Calculated properties

Q: What does PBE give for cubic HgRu3C [Pm-3m] (remark: without LO-TO splitting)?
A: The highest phonon wavenumber at q = 0 (without LO–TO splitting) is 437 cm-1.